DFT results

Crystal & Symmetry & Functional & Bulk modulus [GPa] \\
\hline
Au$_2$ScGaO$_4$ & P$\bar{3}$m1 & SevenNet-0 (machine-learned potential) & 145 \\
ordered Al$_{0.25}$In$_{0.75}$N & Pm$\bar{3}$m & PBEsol & 194 \\